Calculations on Mg₃Zn₄O₇ [R3m] (R3m site ordering, fraction of unlike pairs = 43%) with MACE-MPA-0 (machine-learned potential) yield an energy measured from that of the R3m ordering with an unlike-pair fraction of 29% of -2.873 meV atom⁻¹.